Compound & System & Theory & Remark & Isotropic ⁶⁷Zn hyperfine coupling [MHz] & Principal ⁶⁷Zn hyperfine value (smallest in size) [MHz] & Principal ⁶⁷Zn hyperfine value (middle in size) [MHz] & Principal ⁶⁷Zn hyperfine value (largest in size) [MHz] \\
\hline
In-Ga-Zn oxide (amorphous, 1:1:4 metal atomic ratio) & Zn atom (neighbours O at 1.97, 2.02, 2.03, 2.22 and 2.35 Å; H at 1.88 Å; nearest metal Zn at 2.99 Å; 1.88 Å from the defect) at interstitial H (charge 0; as H on metal; nearest metals Zn at 1.8 Å, Zn at 1.9 Å, Zn at 2.9 Å, Zn at 2.9 Å and Ga at 3.2 Å) & LAK on r2SCAN geometries & a learned potential made the glass; the isotropic part lacks core polarization; this form is never the stable one in HSE06 & -38.5 & -29.3 & -37.3 & -49.0 \\
a-InGaZnO$_4$ obtained at a quenching rate of 3 K ps⁻¹ & Zn atom (neighbours O at 1.90, 1.94, 1.99 and 2.33 Å; H at 1.81 Å; nearest metal Zn at 2.78 Å; 1.81 Å from the defect) at interstitial H (charge 0; as H on metal; nearest metals Zn at 1.8 Å, Zn at 2.1 Å, In at 2.6 Å, Zn at 2.8 Å and In at 3.1 Å) & LAK on r2SCAN geometries & a learned potential made the glass; the structure isn't a minimum in HSE06; the isotropic part lacks core polarization; this form is never the stable one in HSE06 & -38.9 & -18.1 & -48.0 & -50.5 \\